Calculated properties

* Ca6S5Se [C2/m], -1% uniaxial strain along [100]: DFT-r2SCAN lattice constant a 6.956 Å, lattice constant b 12.19 Å, lattice constant c 7.040 Å, density 2.829 g/cm³, mean distance to the nearest neighbour 2.833 Å, shortest distance from Ca to its first shell of neighbours 2.808 Å
* Ta₃NaAg₂O₉ [P-3m1]: r²SCAN-L (remark: doubtful) mean electron mass 0.44 m_e